Computed values

Q: What does optB88-vdW give for an O-on-N substitution (site 3 of 7) in Y2Sc3In2N7 (R3m, No. 160) (1 in every 21 substituted) (remark: doubtful: it includes the strain energy of another functional's geometry)?
A: The substitutional energy is -2.66 eV.

Q: What does r2SCAN meta-GGA give for the (100) surface of KScRu2O6 (Imm2) (5.6 Å film)?
A: The surface formation energy is 0.87 J/m^2.